{"formula": "ZnCdGe₂As₄", "sg": "I-4, no. 82", "case": "ε_[001] = +0.8%, uniaxial", "xc": "CHGNet 0.3.0 (machine-learned potential)", "average volume per atom [Å^3/atom]": 25.2}
{"formula": "Al3P2As", "sg": "C2/m", "case": "Immm order", "xc": "LAK", "calculated energy band gap [eV]": 0.00}
{"formula": "VS (vanadium monosulfide)", "sg": "Pnma, no. 62", "case": "-2.4% (010) biaxial strain", "xc": "MGGAC", "DOS near EF (about ±0.2 eV) [states/eV per atom]": 0.832}
{"formula": "Hg₄Sr₂Ba", "sg": "Immm, no. 71", "xc": "PBEsol", "average volume per atom [Å^3/atom]": 31.6}
{"formula": "IrMo₂O₆", "sg": "P-3m1, no. 164", "case": "10 GPa", "xc": "SCAN", "remark": "not the ground state", "DOS near EF (about ±0.2 eV) [states/eV per atom]": 0.188, "spin polarisation in the vicinity of the Fermi level [%]": -21.97, "highest spin magnetic moment among all atomic sites [μB]": 1.756}
{"formula": "ordered Sn₀.₅Si₆.₅Pb", "sg": "P-42m, no. 111", "case": "+1.2% (001) biaxial strain", "xc": "PET-MAD-S 1.6 (machine-learned potential)", "average volume per atom [Å^3/atom]": 23.5}
{"formula": "C₄H₆Cl₁₀Ge₄", "sg": "P-1, no. 2", "xc": "DD-RSH-CAM", "calculated lowest direct bandgap [eV]": 7.376}
{"formula": "Ni₃PdCo₃Fe₇", "sg": "P4mm, no. 99", "case": "applied [001]–[100] shear of +3.6%", "xc": "r²SCAN", "DOS near EF (about ±0.4 eV) [states/eV per atom]": 0.693, "spin polarisation in the vicinity of the Fermi level [%]": -59.63, "highest spin magnetic moment among all atomic sites [μB]": 3.016}
{"formula": "Ga₄Au₂YCa", "sg": "Amm2, no. 38", "xc": "LAK", "DOS near EF (about ±0.2 eV) [states/eV per atom]": 0.210}
{"formula": "Pb4Te2SSe", "sg": "Cm", "xc": "r²SCAN", "remark": "doubtful: it relaxed to a cell whose proportions differ from the given one's by over 8%", "electron effective mass m* [m_0]": 0.46}
{"formula": "Sr₃V₂O₈ (strontium orthovanadate)", "sg": "R-3m, no. 166", "case": "ε_[1-100] = -0.75%, uniaxial", "xc": "PBEsol", "E(ε) − E(0) [meV per atom]": 0.248, "uniaxial stress (tension positive) [GPa]": -0.691}
{"formula": "BiAlMg₂O₆", "sg": "R3, no. 146", "xc": "SCAN+rVV10", "calculated lowest direct bandgap [eV]": 2.077}
{"formula": "Mo4WAl", "sg": "C2/m", "case": "+1% biaxial strain in the (001) plane", "xc": "HSEsol+SOC", "DOS near EF (about ±0.2 eV) [states/eV per atom]": 0.406}
{"formula": "MnMgSe₂", "sg": "P-4m2, no. 115", "case": "+2% equibiaxial strain in (001), other strain components zero", "xc": "HSE06", "direction-averaged hole mass mh (harmonic mean) [m_0]": 0.413, "highest spin magnetic moment among all atomic sites [μB]": 4.511}
{"formula": "Ga₃Zn", "sg": "P4/mmm, no. 123", "case": "ε_[110] = +1.5%, uniaxial", "xc": "PBEsol", "DOS near EF (about ±0.2 eV) [states/eV per atom]": 0.398, "mean magnitude of the group velocity on the Fermi surface [10⁵ m/s]": 11.91, "uniaxial stress (tension positive) [GPa]": 1.107}
{"formula": "NbTaSc₂O₈", "sg": "Pnc2, no. 30", "case": "+1.2% (001) biaxial strain", "xc": "MACE-MPA-0 (machine-learned potential)", "E(ε) − E(0) [meV per atom]": 3.509, "average in-plane stress (tensile positive) [GPa]": 3.897}
{"formula": "Y3Co3In", "sg": "Cmcm", "xc": "r²SCAN", "remark": "doubtful: two programs disagree under PBEsol", "net spin moment [μB per atom]": 0.35}
{"formula": "ZnCuScMg", "sg": "P4/nmm, no. 129", "xc": "PBEsol", "remark": "doubtful", "relative energy E_rel (reference: F-43m ordering) [meV per atom]": 50.00}
{"formula": "Be₂GeSiBi₄", "sg": "I-4, no. 82", "xc": "PET-OMat-S (machine-learned potential)", "enthalpy of formation [eV per atom]": 0.31}
{"formula": "wurtzite magnesium telluride", "sg": "P6₃mc, no. 186", "case": "ε_[11-20] = -1.5%, uniaxial", "xc": "r²SCAN", "electron effective mass m* [m_0]": 0.19}
{"formula": "La₂AsN", "sg": "Fd-3m, no. 227", "xc": "MACE-MPA-0+D3(BJ) (machine-learned potential)", "average volume per atom [Å^3/atom]": 22.8}
{"formula": "Cr₃S₄", "sg": "R-3, no. 148", "xc": "PBEsol+DMFT", "maximum dynamically screened moment of a d shell in the paramagnetic state [μB]": 0.374, "highest instantaneous on-site magnetic moment of the d electrons [μB]": 2.005, "quasiparticle mass enhancement": 1.332}
{"formula": "HgAuY₄", "sg": "P4/mmm, no. 123", "xc": "MACE-MPA-0 (machine-learned potential)", "average volume per atom [Å^3/atom]": 27.9}
{"formula": "Lu₂Ba₂O₅", "sg": "P4/mmm, no. 123", "xc": "HISS+SOC", "remark": "doubtful", "direction-averaged hole mass mh (harmonic mean) [m_0]": 1.297}